First-principles data

[HSE06] Fe2As2N3Br3 (P1), at the lattice parameters of Fe2P2N3Br3: conduction-band effective mass = 0.84 m₀
[HSE06] Al6N5As (R3), under biaxial strain of -0.5% in the (0001) plane: conduction-band effective mass = 0.26 m₀